Nb₅Al [#65] by r2SCAN+SOC (remark: doubtful: it includes the strain energy of another functional's geometry) -> formation energy from the elements -0.14 eV atom⁻¹
Rh₅Zn₄Si [#123] by PBEsol (remark: without LO-TO splitting) -> highest Γ-point phonon frequency 376 cm^-1
kesterite-type Cu₂ZnSnSe₄, Co on the Cu site (site 1 of 2), 1/8 substitution by N12 (remark: doubtful: the moment doesn't fit the electron count, so bands are partly filled on this k-mesh) -> net spin magnetic moment per cell 2.37 μ_B, maximum local spin moment 1.863 μ_B
Ca2Rh2Zn [C2/c] by r2SCAN -> average DOS within approximately ±0.2 eV of the Fermi level 0.579 states/eV per atom
Ta₃WC₃(112̄0) surface [#160], 7.7 Å thick by v2-sregTM -> work function 4.15 eV
V₂Se₃SN₆Cl₄ [#1] by r2SCAN+D3(BJ) -> density 3.280 g/cm³, average distance from each atom to its closest neighbor 1.846 angstrom, lattice parameter a 5.673 angstrom, unit-cell parameter b 7.048 angstrom, c-axis length 7.808 angstrom, mean nearest-neighbour (NN) distance of sulfur for a coordination number of 2 1.557 angstrom
CaPdAuGa₂, (100)-oriented slab, thickness: approx. 8 Å, indexing: ordered cell, substitution: Cd for outermost Au by HSEsol -> computed energy band gap 0.00 eV
MgCd₂Hg₂Te₅ [#22], Se on the Te site (next to 4 Hg), 1/15 substitution by r2SCAN-L (remark: doubtful: it includes the strain energy of another functional's geometry) -> substitutional energy -0.07 eV
HfTiGe(001) surface [#139], 14.7 Å thick by HSE06 (remark: doubtful: it includes the strain energy of another functional's geometry) -> specific surface energy 1.87 J m-2
Ti2RuB2 [P4/mbm], (100) surface, 11.6 Å film by PBEsol -> average DOS within approximately ±0.2 eV of the Fermi level 0.611 states/eV per atom
Li₄OsH₆ [#167], Co on the Os site, 1/4 substitution by PET-OMat-S (machine-learned potential) -> substitutional energy 0.71 eV
TeO₂ [#43] by HSE06 -> computed energy band gap 4.48 eV; vs observed: TeO2 (α, P41212): optical gap = 3.75 eV
Ti₂TaCo₈Al [#25], Nb on the Ti site (next to 2 Al, 12 Co and 2 Ti), 1/4 substitution by PBEsol -> substitutional energy 0.38 eV
Ta₂Nb₂Mn(101) surface [#139], 12.4 Å thick by HISS -> average DOS within approximately ±0.2 eV of the Fermi level 0.642 states/eV per atom
AlW₄ [#87] by HISS -> average DOS within approximately ±0.4 eV of the Fermi level 0.327 states/eV per atom
ScSb₃S₆ [#11], Cl on the S site (site 4 of 6), 1/24 substitution by r2SCAN+D3(BJ) (remark: doubtful) -> c-axis length 11.54 angstrom